With rev-vdW-DF2, we obtain for Cl-precovered Ru(0001) (5.9 Cl per nm²) with adsorbed (CH₃)₃CNH₂ (surface cell area 1.02 nm²) a nearest surface Ru distance from adsorbate N of 2.29 Å, a length of the longest C-C bond within the adsorbed species of 1.54 Å and a r(C–N) within the adsorbate of 1.52 Å.
Calculations on a defect pair of a fluorine-for-carbon substitution and a carbon antisite on the silicon site in 4H-CSi (hexagonal Si site plus cubic (k) C site, M(q = 0) = 1 μ_B, M(q = -1) = 0 μ_B) with DD-r²SCAN (remark: such barriers missed their lab check, and real ones can be far lower) yield a ΔEb for electron capture, q = 0 (classical, from potential energy curves along the configuration coordinate) of 0.00 eV and a Marcus barrier for electron capture in charge state 0 of 0.02 eV.
Calculations on the reaction Cr(C₆H₆)(CO)₂(g) + e⁻ → Cr(C₆H₆)(CO)⁻(g) + CO⁺(g) + e⁻ with r²SCAN-D4//ωB97X-D3(BJ) (remark: not checked against measurements; a ground state's spin is unsure) yield a thermochemical threshold Eth(0 K) of 15.40 eV.
Calculations on an O atom (bonded to 3 Ga and 1 Zn; to 2 Ga and 1 Zn without the defect; 3.58 Å from the defect) at an O vacancy (charge +2; the missing O was bonded to 2 Ga and 2 Zn; nearest metals Ga at 1.9 Å, Zn at 2.2 Å, Zn at 2.3 Å, Ga at 3.3 Å and Zn at 3.6 Å) in amorphous Ga-Zn-O with Ga:Zn = 1:1 with LAK on r²SCAN geometries (remark: such values missed their lab check; a learned potential made the glass; includes a lasting rearrangement of the glass) yield a ¹⁷O quadrupolar coupling constant C_Q of -0.86 MHz.